At the HSE06 level, a CrP$_2$(100) slab [C2/m, No. 12] (7.1 Å thick film) shows a calculated bandgap of 0.0 eV. According to rVV10, YSiTe3 [P-31m] has a calculated bandgap of 0.6 eV.